crystal	case	method	result
isolated neutral Y–Rh diatomic system	lowest electronic state found, spin-unrestricted	scalar-relativistic r²SCAN	⟨S²⟩ at 0.3 Å 2.01; ⟨S²⟩ at 0.35 Å 0.23; ⟨S²⟩ at 0.4 Å 2.34; ⟨S²⟩ at 0.45 Å 2.01; ⟨S²⟩ at 0.5 Å 2.01; ⟨S²⟩ at 0.6 Å 2.01
isolated neutral Be–Sn diatomic system	lowest electronic state found, spin-unrestricted	scalar-relativistic r²SCAN	⟨S²⟩ at 0.9 Å 2.01; ⟨S²⟩ at 1 Å 2.01; ⟨S²⟩ at 1.1 Å 2.01; ⟨S²⟩ at 1.2 Å 2.01; ⟨S²⟩ at 1.3 Å 2.02; ⟨S²⟩ at 1.4 Å 2.02
an isolated pair of neutral P and Hf atoms	lowest electronic state found, spin-unrestricted	scalar-relativistic r²SCAN	⟨S²⟩ at 1.2 Å 3.76; ⟨S²⟩ at 1.3 Å 1.25; ⟨S²⟩ at 1.4 Å 1.41; ⟨S²⟩ at 1.5 Å 1.25; ⟨S²⟩ at 1.6 Å 0.76; ⟨S²⟩ at 1.8 Å 0.76
an isolated pair of neutral N and Hg atoms	lowest electronic state found, spin-unrestricted	scalar-relativistic r²SCAN	⟨S²⟩ at 1.8 Å 3.77; ⟨S²⟩ at 2 Å 3.77; ⟨S²⟩ at 2.2 Å 3.77; ⟨S²⟩ at 2.4 Å 3.77
isolated neutral H–Cd diatomic system	lowest electronic state found, spin-unrestricted	scalar-relativistic r²SCAN	⟨S²⟩ at 0.6 Å 0.76; ⟨S²⟩ at 0.7 Å 0.76; ⟨S²⟩ at 0.8 Å 0.75; ⟨S²⟩ at 0.9 Å 0.75; ⟨S²⟩ at 1 Å 0.75; ⟨S²⟩ at 1.1 Å 0.75
free pair of neutral arsenic atoms	lowest electronic state found, spin-unrestricted	scalar-relativistic r²SCAN	⟨S²⟩ at 0.25 Å 0.00; ⟨S²⟩ at 0.3 Å 2.00; ⟨S²⟩ at 0.35 Å 2.01; ⟨S²⟩ at 0.4 Å 2.01; ⟨S²⟩ at 0.45 Å 2.00; ⟨S²⟩ at 0.5 Å 2.00
isolated neutral Br–Pd diatomic system	lowest electronic state found, spin-unrestricted	scalar-relativistic r²SCAN	⟨S²⟩ at 0.3 Å 0.75; ⟨S²⟩ at 0.35 Å 1.75; ⟨S²⟩ at 0.4 Å 0.75; ⟨S²⟩ at 0.45 Å 0.75; ⟨S²⟩ at 0.5 Å 0.75; ⟨S²⟩ at 0.6 Å 0.75
isolated neutral K–Au diatomic system	lowest electronic state found, spin-unrestricted	scalar-relativistic r²SCAN	⟨S²⟩ at 1.3 Å 0.00; ⟨S²⟩ at 1.4 Å 0.00; ⟨S²⟩ at 1.5 Å 0.00; ⟨S²⟩ at 1.6 Å 0.00; ⟨S²⟩ at 1.8 Å 0.00; ⟨S²⟩ at 2 Å 0.00
free pair of neutral chlorine atoms	lowest electronic state found, spin-unrestricted	scalar-relativistic r²SCAN	⟨S²⟩ at 0.45 Å 0.00; ⟨S²⟩ at 0.5 Å 0.00; ⟨S²⟩ at 0.6 Å 0.00; ⟨S²⟩ at 0.7 Å 6.01; ⟨S²⟩ at 0.8 Å 6.01; ⟨S²⟩ at 0.9 Å 0.00
isolated neutral S–Bi diatomic system	lowest electronic state found, spin-unrestricted	scalar-relativistic r²SCAN	⟨S²⟩ at 2.2 Å 0.76
isolated neutral Ne–Cs diatomic system	lowest electronic state found, spin-unrestricted	scalar-relativistic r²SCAN	⟨S²⟩ at 2 Å 0.75; ⟨S²⟩ at 2.2 Å 0.75; ⟨S²⟩ at 2.4 Å 0.75; ⟨S²⟩ at 2.6 Å 0.75; ⟨S²⟩ at 2.8 Å 0.75; ⟨S²⟩ at 3 Å 0.75
isolated neutral Y–Ag diatomic system	lowest electronic state found, spin-unrestricted	scalar-relativistic r²SCAN	⟨S²⟩ at 0.7 Å 2.11; ⟨S²⟩ at 0.8 Å 2.03; ⟨S²⟩ at 0.9 Å 2.03; ⟨S²⟩ at 1 Å 2.02; ⟨S²⟩ at 1.1 Å 2.02; ⟨S²⟩ at 1.2 Å 2.02
an isolated pair of neutral Cr and Zr atoms	lowest electronic state found, spin-unrestricted	scalar-relativistic r²SCAN	⟨S²⟩ at 0.6 Å 0.00; ⟨S²⟩ at 0.7 Å 0.21; ⟨S²⟩ at 0.8 Å 0.07; ⟨S²⟩ at 0.9 Å 0.00; ⟨S²⟩ at 1 Å 0.00; ⟨S²⟩ at 1.1 Å 0.00
isolated neutral F–Br diatomic system	lowest electronic state found, spin-unrestricted	scalar-relativistic r²SCAN	⟨S²⟩ at 0.15 Å 2.00; ⟨S²⟩ at 0.2 Å 2.00; ⟨S²⟩ at 0.25 Å 0.00; ⟨S²⟩ at 0.3 Å 0.00; ⟨S²⟩ at 0.35 Å 0.00; ⟨S²⟩ at 0.4 Å 0.00
isolated neutral Mn–Pb diatomic system	lowest electronic state found, spin-unrestricted	scalar-relativistic r²SCAN	⟨S²⟩ at 1.4 Å 1.78; ⟨S²⟩ at 1.5 Å 4.48; ⟨S²⟩ at 1.6 Å 4.45; ⟨S²⟩ at 1.8 Å 4.55; ⟨S²⟩ at 2 Å 4.90; ⟨S²⟩ at 2.2 Å 5.21
isolated neutral Si–Au diatomic system	lowest electronic state found, spin-unrestricted	scalar-relativistic r²SCAN	⟨S²⟩ at 0.6 Å 0.76; ⟨S²⟩ at 0.7 Å 0.76; ⟨S²⟩ at 0.8 Å 0.76; ⟨S²⟩ at 0.9 Å 3.76; ⟨S²⟩ at 1 Å 3.76; ⟨S²⟩ at 1.1 Å 3.76
isolated neutral Cr–W diatomic system	lowest electronic state found, spin-unrestricted	scalar-relativistic r²SCAN	⟨S²⟩ at 0.3 Å 2.01; ⟨S²⟩ at 0.35 Å 6.01; ⟨S²⟩ at 0.4 Å 2.02; ⟨S²⟩ at 0.45 Å 2.02; ⟨S²⟩ at 0.5 Å 2.01; ⟨S²⟩ at 0.6 Å 2.01
an isolated pair of neutral Zn and Tc atoms	lowest electronic state found, spin-unrestricted	scalar-relativistic r²SCAN	⟨S²⟩ at 2.2 Å 8.82; ⟨S²⟩ at 2.4 Å 8.83
an isolated pair of neutral La and Bi atoms	lowest electronic state found, spin-unrestricted	scalar-relativistic r²SCAN	⟨S²⟩ at 0.9 Å 12.01; ⟨S²⟩ at 1 Å 2.07; ⟨S²⟩ at 1.1 Å 2.01; ⟨S²⟩ at 1.2 Å 2.01; ⟨S²⟩ at 1.3 Å 2.01; ⟨S²⟩ at 1.4 Å 2.01
isolated neutral N–Se diatomic system	lowest electronic state found, spin-unrestricted	scalar-relativistic r²SCAN	⟨S²⟩ at 0.125 Å 3.75; ⟨S²⟩ at 0.15 Å 3.75; ⟨S²⟩ at 0.2 Å 3.75; ⟨S²⟩ at 0.25 Å 3.76; ⟨S²⟩ at 0.3 Å 3.75; ⟨S²⟩ at 0.35 Å 0.77
isolated neutral Ne–Sr diatomic system	lowest electronic state found, spin-unrestricted	scalar-relativistic r²SCAN	⟨S²⟩ at 1.8 Å 0.00; ⟨S²⟩ at 2 Å 0.00; ⟨S²⟩ at 2.2 Å 0.00; ⟨S²⟩ at 2.4 Å 0.00; ⟨S²⟩ at 2.6 Å 0.00; ⟨S²⟩ at 2.8 Å 0.00
isolated neutral Cl–V diatomic system	lowest electronic state found, spin-unrestricted	scalar-relativistic r²SCAN	⟨S²⟩ at 0.5 Å 2.01; ⟨S²⟩ at 0.6 Å 2.01; ⟨S²⟩ at 0.7 Å 2.01; ⟨S²⟩ at 0.8 Å 6.00; ⟨S²⟩ at 0.9 Å 6.01; ⟨S²⟩ at 1 Å 6.01
free pair of neutral titanium atoms	lowest electronic state found, spin-unrestricted	scalar-relativistic r²SCAN	⟨S²⟩ at 0.2 Å 0.00; ⟨S²⟩ at 0.25 Å 0.00; ⟨S²⟩ at 0.3 Å 0.00; ⟨S²⟩ at 0.35 Å 0.00; ⟨S²⟩ at 0.4 Å 0.00; ⟨S²⟩ at 0.45 Å 0.00
isolated neutral Al–Te diatomic system	lowest electronic state found, spin-unrestricted	scalar-relativistic r²SCAN	⟨S²⟩ at 0.2 Å 0.75; ⟨S²⟩ at 0.25 Å 0.75; ⟨S²⟩ at 0.3 Å 0.75; ⟨S²⟩ at 0.35 Å 0.75; ⟨S²⟩ at 0.4 Å 3.76; ⟨S²⟩ at 0.45 Å 3.76
isolated neutral Ag–Hg diatomic system	lowest electronic state found, spin-unrestricted	scalar-relativistic r²SCAN	⟨S²⟩ at 2.6 Å 0.76
an isolated pair of neutral Fe and Rb atoms	lowest electronic state found, spin-unrestricted	scalar-relativistic r²SCAN	⟨S²⟩ at 2 Å 3.88; ⟨S²⟩ at 2.2 Å 3.89; ⟨S²⟩ at 2.4 Å 3.92; ⟨S²⟩ at 2.6 Å 3.97
isolated neutral Mg–S diatomic system	lowest electronic state found, spin-unrestricted	scalar-relativistic r²SCAN	⟨S²⟩ at 0.125 Å 1.00; ⟨S²⟩ at 0.15 Å 1.00; ⟨S²⟩ at 0.2 Å 2.01; ⟨S²⟩ at 0.25 Å 2.01; ⟨S²⟩ at 0.3 Å 1.43; ⟨S²⟩ at 0.35 Å 6.01
isolated neutral Ge–Bi diatomic system	lowest electronic state found, spin-unrestricted	scalar-relativistic r²SCAN	⟨S²⟩ at 0.35 Å 0.76; ⟨S²⟩ at 0.4 Å 3.76; ⟨S²⟩ at 0.45 Å 3.76; ⟨S²⟩ at 0.5 Å 3.76; ⟨S²⟩ at 0.6 Å 3.76; ⟨S²⟩ at 0.7 Å 0.80
an isolated pair of neutral He and Hg atoms	lowest electronic state found, spin-unrestricted	scalar-relativistic r²SCAN	⟨S²⟩ at 0.8 Å 0.00; ⟨S²⟩ at 0.9 Å 0.00; ⟨S²⟩ at 1 Å 0.00; ⟨S²⟩ at 1.1 Å 0.00; ⟨S²⟩ at 1.2 Å 0.00; ⟨S²⟩ at 1.3 Å 0.00
isolated neutral Hf–Re diatomic system	lowest electronic state found, spin-unrestricted	scalar-relativistic r²SCAN	⟨S²⟩ at 1.6 Å 0.75; ⟨S²⟩ at 1.8 Å 0.89; ⟨S²⟩ at 2 Å 1.00
isolated neutral C–As diatomic system	lowest electronic state found, spin-unrestricted	scalar-relativistic r²SCAN	⟨S²⟩ at 0.125 Å 0.75; ⟨S²⟩ at 0.15 Å 0.75; ⟨S²⟩ at 0.2 Å 0.75; ⟨S²⟩ at 0.25 Å 0.76; ⟨S²⟩ at 0.3 Å 0.76; ⟨S²⟩ at 0.35 Å 0.75
an isolated pair of neutral K and Sb atoms	lowest electronic state found, spin-unrestricted	scalar-relativistic r²SCAN	⟨S²⟩ at 2 Å 0.00; ⟨S²⟩ at 2.2 Å 0.00; ⟨S²⟩ at 2.4 Å 2.01; ⟨S²⟩ at 2.6 Å 2.01; ⟨S²⟩ at 2.8 Å 2.01